First-principles data

Cd6ZnSe7 in #160 by Stillinger-Weber (force field) => elastic constant C44 26.83 GPa, Poisson's ratio (Hill average) 0.267, longitudinal speed of sound in a polycrystal 4.105 km/s, transverse speed of sound in a polycrystal 2.314 km/s, elastic Debye temperature 255.8 K
ZrTe in P-6m2 by PET-OMAD-S (machine-learned potential) => elastic constant C44 103.3 GPa, Poisson's ratio (Hill average) 0.235, longitudinal speed of sound in a polycrystal 4.886 km/s, transverse speed of sound in a polycrystal 2.877 km/s, elastic Debye temperature 331.9 K
CdHg3Bi4As4 in #156 by MACE-MPA-0 (machine-learned potential) (remark: doubtful: it relaxed to a cell whose proportions differ from the given one's by over 8%) => elastic constant C44 3.88 GPa, highest zone-centre vibration of the computed cell 160.4 cm⁻¹, Poisson's ratio (Hill average) 0.356, longitudinal speed of sound in a polycrystal 1.740 km/s, transverse speed of sound in a polycrystal 0.823 km/s, elastic Debye temperature 88.23 K
Mo3W3Pt2 in #155 by SevenNet-l3i5 (machine-learned potential) => elastic constant C44 107.7 GPa, Poisson's ratio (Hill average) 0.385, longitudinal speed of sound in a polycrystal 4.706 km/s, transverse speed of sound in a polycrystal 2.036 km/s, elastic Debye temperature 272.0 K
CsBiSTe in #160 by SevenNet-l3i5 (machine-learned potential) => elastic constant C44 12.29 GPa, Poisson's ratio (Hill average) 0.320, longitudinal speed of sound in a polycrystal 2.644 km/s, transverse speed of sound in a polycrystal 1.360 km/s, elastic Debye temperature 136.5 K
Al4PBiSb2 in #115 by PET-OMat-S (machine-learned potential) => elastic constant C44 37.21 GPa, Poisson's ratio (Hill average) 0.268, longitudinal speed of sound in a polycrystal 4.535 km/s, transverse speed of sound in a polycrystal 2.554 km/s, elastic Debye temperature 277.6 K
Al4SbPBi2 in I-4 by MACE-MPA-0 (machine-learned potential) => elastic constant C44 29.78 GPa, Poisson's ratio (Hill average) 0.316, longitudinal speed of sound in a polycrystal 4.107 km/s, transverse speed of sound in a polycrystal 2.130 km/s, elastic Debye temperature 232.0 K
MgSc2CSn in #123 by SevenNet-0 (machine-learned potential) => elastic constant C44 35.68 GPa, Poisson's ratio (Hill average) 0.306, longitudinal speed of sound in a polycrystal 5.854 km/s, transverse speed of sound in a polycrystal 3.094 km/s, elastic Debye temperature 391.5 K